{"compound": "an adlayer of CH3 on Ni-terminated δ-Ni2Si(100) (axes b < a < c)", "system": "1.05 nm² cell", "method": "optB88-vdW//rev-vdW-DF2", "remark": "not checked against measurements; the surface itself rearranges", "adsorption energy per adsorbate averaged over the adlayer, 11.5 per square nanometre, negative if bound [eV]": -1.43}
{"compound": "an adlayer of CH3 on Ni(111)", "system": "0.85 nm² cell", "method": "RPBE//rev-vdW-DF2", "remark": "not checked against measurements", "adsorption energy per adsorbate averaged over the adlayer, 9.4 per square nanometre, negative if bound [eV]": -1.08, "adsorption energy per adsorbate averaged over the adlayer, 10.6 per square nanometre, negative if bound [eV]": -0.87}
{"compound": "adsorbed NO on the (111) surface of platinum", "system": "simulation cell of 1.29 nm² in the surface plane", "method": "RPBE//rev-vdW-DF2", "adsorption energy per adsorbate averaged over the adlayer, 0.8 per square nanometre, negative if bound [eV]": -1.37, "adsorption energy per adsorbate averaged over the adlayer, 2.3 per square nanometre, negative if bound [eV]": -1.33, "adsorption energy per adsorbate averaged over the adlayer, 4.7 per square nanometre, negative if bound [eV]": -1.19, "adsorption energy per adsorbate averaged over the adlayer, 7.0 per square nanometre, negative if bound [eV]": -1.04, "adsorption energy per adsorbate averaged over the adlayer, 9.3 per square nanometre, negative if bound [eV]": -0.95, "adsorption energy per adsorbate averaged over the adlayer, 11.7 per square nanometre, negative if bound [eV]": -0.75}
{"compound": "an adlayer of AlF on Al/Rh-terminated RhAl(110)", "system": "1.01 nm² cell", "method": "rev-vdW-DF2", "remark": "not checked against measurements; the surface itself rearranges; at best metastable in rev-vdW-DF2; lies above a mixture of thinner and denser layers in rev-vdW-DF2", "adsorption energy per adsorbate averaged over the adlayer, 12.9 per square nanometre, negative if bound [eV]": -2.23}
{"compound": "adlayer of tmeda on Co(0001)", "system": "1.33 nm² cell, tmeda: tetramethylethylenediamine", "method": "RPBE//rev-vdW-DF2", "remark": "not checked against measurements", "adsorption energy per adsorbate averaged over the adlayer, 0.8 per square nanometre, negative if bound [eV]": 0.47, "adsorption energy per adsorbate averaged over the adlayer, 1.5 per square nanometre, negative if bound [eV]": 0.57, "adsorption energy per adsorbate averaged over the adlayer, 2.3 per square nanometre, negative if bound [eV]": 0.63, "adsorption energy per adsorbate averaged over the adlayer, 3.0 per square nanometre, negative if bound [eV]": 0.60}
{"compound": "layer of adsorbed CO on Si/Ti-terminated C54-phase TiSi2(131) (lattice parameters a < b < c)", "system": "simulation cell of 1.11 nm² in the surface plane", "method": "RPBE//rev-vdW-DF2", "remark": "not checked against measurements", "adsorption energy per adsorbate averaged over the adlayer, 0.9 per square nanometre, negative if bound [eV]": -1.23, "adsorption energy per adsorbate averaged over the adlayer, 3.6 per square nanometre, negative if bound [eV]": -0.94, "adsorption energy per adsorbate averaged over the adlayer, 5.4 per square nanometre, negative if bound [eV]": -0.91, "adsorption energy per adsorbate averaged over the adlayer, 7.2 per square nanometre, negative if bound [eV]": -0.85, "adsorption energy per adsorbate averaged over the adlayer, 9.0 per square nanometre, negative if bound [eV]": -0.72, "adsorption energy per adsorbate averaged over the adlayer, 10.9 per square nanometre, negative if bound [eV]": -0.57}
{"compound": "adsorbed NO on the (110) surface of molybdenum", "system": "simulation cell of 1.12 nm² in the surface plane", "method": "rev-vdW-DF2", "remark": "at best metastable in rev-vdW-DF2; lies above a mixture of thinner and denser layers in rev-vdW-DF2", "adsorption energy per adsorbate averaged over the adlayer, 15.2 per square nanometre, negative if bound [eV]": -2.47}
{"compound": "NH3 adlayer on the Si-terminated RhSi(011) surface (MnP-type structure, axes b < a < c)", "system": "simulation cell of 1.58 nm² in the surface plane", "method": "optB88-vdW//rev-vdW-DF2", "remark": "not checked against measurements; at best metastable in rev-vdW-DF2", "adsorption energy per adsorbate averaged over the adlayer, 5.1 per square nanometre, negative if bound [eV]": -0.69}
{"compound": "adsorbed AlCl on the (111) surface of rhodium", "system": "simulation cell of 1.01 nm² in the surface plane", "method": "rev-vdW-DF2", "remark": "not checked against measurements; the surface itself rearranges", "adsorption energy per adsorbate averaged over the adlayer, 11.9 per square nanometre, negative if bound [eV]": -3.08}
{"compound": "adsorbed CO on the Si-terminated (112) surface of tetragonal MoSi2", "system": "simulation cell of 1.24 nm² in the surface plane", "method": "rev-vdW-DF2", "remark": "not checked against measurements; at best metastable in rev-vdW-DF2; lies above a mixture of thinner and denser layers in rev-vdW-DF2", "adsorption energy per adsorbate averaged over the adlayer, 12.9 per square nanometre, negative if bound [eV]": -0.41}
{"compound": "an adlayer of CH3 on Si-terminated CoSi2(111)", "system": "1.12 nm² cell", "method": "r2SCAN+rVV10//rev-vdW-DF2", "remark": "not checked against measurements; the surface itself rearranges; lies above a mixture of thinner and denser layers in rev-vdW-DF2; the thin slab's top layer has slid", "adsorption energy per adsorbate averaged over the adlayer, 5.4 per square nanometre, negative if bound [eV]": -2.46}
{"compound": "an adlayer of C6H6 on Si-terminated tetragonal WSi2(112)", "system": "1.66 nm² cell", "method": "rev-vdW-DF2", "remark": "not checked against measurements; a forced packing, past saturation; lies above a mixture of thinner and denser layers in rev-vdW-DF2", "adsorption energy per adsorbate averaged over the adlayer, 3.0 per square nanometre, negative if bound [eV]": -0.05}
{"compound": "adlayer of vtms on Al-terminated θ-CuAl2(001)", "system": "1.83 nm² cell, vtms: vinyltrimethylsilane, SiC5H12", "method": "r2SCAN+rVV10//rev-vdW-DF2", "remark": "not checked against measurements; the surface itself rearranges; a forced packing, past saturation", "adsorption energy per adsorbate averaged over the adlayer, 3.3 per square nanometre, negative if bound [eV]": -1.35, "adsorption energy per adsorbate averaged over the adlayer, 3.8 per square nanometre, negative if bound [eV]": -0.90, "adsorption energy per adsorbate averaged over the adlayer, 4.4 per square nanometre, negative if bound [eV]": -0.26}
{"compound": "NO overlayer on NiSi(111) with both Ni and Si exposed", "system": "simulation cell of 1.16 nm² in the surface plane", "method": "RPBE//rev-vdW-DF2", "remark": "not checked against measurements; the surface itself rearranges; lies above a mixture of thinner and denser layers in rev-vdW-DF2", "adsorption energy per adsorbate averaged over the adlayer, 6.0 per square nanometre, negative if bound [eV]": -1.53}
{"compound": "adsorption layer of NO on the (210) facet of TiSi (silicon termination, cell edges b < c < a)", "system": "simulation cell of 0.97 nm² in the surface plane", "method": "r2SCAN+rVV10//rev-vdW-DF2", "remark": "not checked against measurements; may be too high, as it was run without spin", "adsorption energy per adsorbate averaged over the adlayer, 1.0 per square nanometre, negative if bound [eV]": -3.22, "adsorption energy per adsorbate averaged over the adlayer, 2.1 per square nanometre, negative if bound [eV]": -3.24, "adsorption energy per adsorbate averaged over the adlayer, 4.1 per square nanometre, negative if bound [eV]": -3.18, "adsorption energy per adsorbate averaged over the adlayer, 7.2 per square nanometre, negative if bound [eV]": -2.64}
{"compound": "CO overlayer on NiAl(110) with both Al and Ni exposed", "system": "simulation cell of 0.94 nm² in the surface plane", "method": "r2SCAN+rVV10//rev-vdW-DF2", "remark": "not checked against measurements; a forced packing, past saturation", "adsorption energy per adsorbate averaged over the adlayer, 14.9 per square nanometre, negative if bound [eV]": -0.74, "adsorption energy per adsorbate averaged over the adlayer, 17.0 per square nanometre, negative if bound [eV]": -0.47}
{"compound": "adsorbed CH3 on the (0001) surface of ruthenium", "system": "simulation cell of 1.02 nm² in the surface plane", "method": "r2SCAN+rVV10//rev-vdW-DF2", "remark": "at best metastable in rev-vdW-DF2; a forced packing, past saturation", "adsorption energy per adsorbate averaged over the adlayer, 12.8 per square nanometre, negative if bound [eV]": -1.26}
{"compound": "CO adlayer on Si-terminated NbSi2(10-12)", "system": "simulation cell of 1.53 nm² in the surface plane", "method": "r2SCAN+rVV10//rev-vdW-DF2", "remark": "not checked against measurements", "adsorption energy per adsorbate averaged over the adlayer, 0.7 per square nanometre, negative if bound [eV]": -1.46, "adsorption energy per adsorbate averaged over the adlayer, 2.0 per square nanometre, negative if bound [eV]": -1.40, "adsorption energy per adsorbate averaged over the adlayer, 3.9 per square nanometre, negative if bound [eV]": -1.37, "adsorption energy per adsorbate averaged over the adlayer, 5.9 per square nanometre, negative if bound [eV]": -1.33, "adsorption energy per adsorbate averaged over the adlayer, 6.5 per square nanometre, negative if bound [eV]": -1.23, "adsorption energy per adsorbate averaged over the adlayer, 7.8 per square nanometre, negative if bound [eV]": -1.12}
{"compound": "adsorbed AlCl on the (110) surface of tungsten", "system": "simulation cell of 1.14 nm² in the surface plane", "method": "RPBE//rev-vdW-DF2", "remark": "not checked against measurements; at best metastable in rev-vdW-DF2; a forced packing, past saturation", "adsorption energy per adsorbate averaged over the adlayer, 14.1 per square nanometre, negative if bound [eV]": -1.21}
{"compound": "an adlayer of CH3 on Sc/Si-terminated ScSi(010) (axes c < a < b)", "system": "1.16 nm² cell", "method": "RPBE//rev-vdW-DF2", "remark": "not checked against measurements; the surface itself rearranges; at best metastable in rev-vdW-DF2; the program warned about an electronic state", "adsorption energy per adsorbate averaged over the adlayer, 12.0 per square nanometre, negative if bound [eV]": -0.77}
{"compound": "CH3 adlayer on Si-terminated Mo5Si3(110)", "system": "simulation cell of 1.01 nm² in the surface plane", "method": "rev-vdW-DF2", "remark": "not checked against measurements; the surface itself rearranges; at best metastable in rev-vdW-DF2; a forced packing, past saturation", "adsorption energy per adsorbate averaged over the adlayer, 13.9 per square nanometre, negative if bound [eV]": -1.17}
{"compound": "an adlayer of NH3 on Si-terminated HfSi(210) (axes b < c < a)", "system": "1.07 nm² cell", "method": "RPBE//rev-vdW-DF2", "remark": "not checked against measurements", "adsorption energy per adsorbate averaged over the adlayer, 6.5 per square nanometre, negative if bound [eV]": -0.29, "adsorption energy per adsorbate averaged over the adlayer, 7.5 per square nanometre, negative if bound [eV]": -0.19}
{"compound": "NO adlayer on Si-terminated TaSi2(10-12)", "system": "simulation cell of 1.53 nm² in the surface plane", "method": "r2SCAN+rVV10//rev-vdW-DF2", "remark": "not checked against measurements; the surface itself rearranges; at best metastable in rev-vdW-DF2; the program warned about an electronic state", "adsorption energy per adsorbate averaged over the adlayer, 9.8 per square nanometre, negative if bound [eV]": -2.12}
{"compound": "an adlayer of AlF on Al-terminated Al3Ti(110)", "system": "1.4 nm² cell", "method": "RPBE//rev-vdW-DF2", "remark": "not checked against measurements", "adsorption energy per adsorbate averaged over the adlayer, 0.7 per square nanometre, negative if bound [eV]": -1.65, "adsorption energy per adsorbate averaged over the adlayer, 2.1 per square nanometre, negative if bound [eV]": -1.68, "adsorption energy per adsorbate averaged over the adlayer, 6.4 per square nanometre, negative if bound [eV]": -1.63, "adsorption energy per adsorbate averaged over the adlayer, 8.6 per square nanometre, negative if bound [eV]": -1.60}
{"compound": "an adlayer of AlF on Al/Ir-terminated IrAl(110)", "system": "1.02 nm² cell", "method": "optB88-vdW//rev-vdW-DF2", "remark": "not checked against measurements; the surface itself rearranges; at best metastable in rev-vdW-DF2", "adsorption energy per adsorbate averaged over the adlayer, 12.7 per square nanometre, negative if bound [eV]": -2.34}
{"compound": "NO adlayer on the Ru/Si-terminated RuSi(110) surface (CsCl structure)", "system": "simulation cell of 0.97 nm² in the surface plane", "method": "RPBE//rev-vdW-DF2", "remark": "not checked against measurements; at best metastable in rev-vdW-DF2; a forced packing, past saturation", "adsorption energy per adsorbate averaged over the adlayer, 16.5 per square nanometre, negative if bound [eV]": 0.17}
{"compound": "AlCl overlayer on CoAl(110) with both Al and Co exposed", "system": "simulation cell of 0.91 nm² in the surface plane", "method": "r2SCAN+rVV10//rev-vdW-DF2", "remark": "not checked against measurements; the slab's lower magnetic state isn't used", "adsorption energy per adsorbate averaged over the adlayer, 1.1 per square nanometre, negative if bound [eV]": -3.54, "adsorption energy per adsorbate averaged over the adlayer, 6.6 per square nanometre, negative if bound [eV]": -3.69, "adsorption energy per adsorbate averaged over the adlayer, 7.7 per square nanometre, negative if bound [eV]": -3.67, "adsorption energy per adsorbate averaged over the adlayer, 8.8 per square nanometre, negative if bound [eV]": -3.57, "adsorption energy per adsorbate averaged over the adlayer, 9.9 per square nanometre, negative if bound [eV]": -3.30}
{"compound": "an adlayer of NH3 on N/Ti-terminated TiN(100)", "system": "1.07 nm² cell", "method": "RPBE//rev-vdW-DF2", "remark": "not checked against measurements", "adsorption energy per adsorbate averaged over the adlayer, 0.9 per square nanometre, negative if bound [eV]": -0.37, "adsorption energy per adsorbate averaged over the adlayer, 3.7 per square nanometre, negative if bound [eV]": -0.30, "adsorption energy per adsorbate averaged over the adlayer, 5.6 per square nanometre, negative if bound [eV]": -0.24, "adsorption energy per adsorbate averaged over the adlayer, 7.5 per square nanometre, negative if bound [eV]": -0.13, "adsorption energy per adsorbate averaged over the adlayer, 11.2 per square nanometre, negative if bound [eV]": 0.12}
{"compound": "NO adlayer on Si-terminated NiSi2(111)", "system": "simulation cell of 1.15 nm² in the surface plane", "method": "optB88-vdW//rev-vdW-DF2", "remark": "not checked against measurements; the surface itself rearranges; at best metastable in rev-vdW-DF2; lies above a mixture of thinner and denser layers in rev-vdW-DF2", "adsorption energy per adsorbate averaged over the adlayer, 9.5 per square nanometre, negative if bound [eV]": -1.93, "adsorption energy per adsorbate averaged over the adlayer, 11.3 per square nanometre, negative if bound [eV]": -1.91, "adsorption energy per adsorbate averaged over the adlayer, 12.2 per square nanometre, negative if bound [eV]": -1.73}
{"compound": "NO adlayer on Al-terminated RuAl(100)", "system": "simulation cell of 1.07 nm² in the surface plane", "method": "RPBE//rev-vdW-DF2", "remark": "not checked against measurements", "adsorption energy per adsorbate averaged over the adlayer, 0.9 per square nanometre, negative if bound [eV]": -2.51, "adsorption energy per adsorbate averaged over the adlayer, 1.9 per square nanometre, negative if bound [eV]": -2.53}
{"compound": "adlayer of tmeda on Co/Si-terminated CoSi(100)", "system": "1.56 nm² cell, tmeda: tetramethylethylenediamine", "method": "optB88-vdW//rev-vdW-DF2", "remark": "not checked against measurements", "adsorption energy per adsorbate averaged over the adlayer, 0.6 per square nanometre, negative if bound [eV]": -2.12, "adsorption energy per adsorbate averaged over the adlayer, 1.3 per square nanometre, negative if bound [eV]": -1.77, "adsorption energy per adsorbate averaged over the adlayer, 2.6 per square nanometre, negative if bound [eV]": -1.64}